Simulation summary

Calculations on the gas-phase dissociative ionization e⁻ + IrCp2 → IrCp⁺ + Cp + 2 e⁻ with r²SCAN-D4//ωB97X-D3(BJ) (remark: not checked against measurements) yield a thermodynamic energy threshold E_thr at 0 K of 11.02 eV.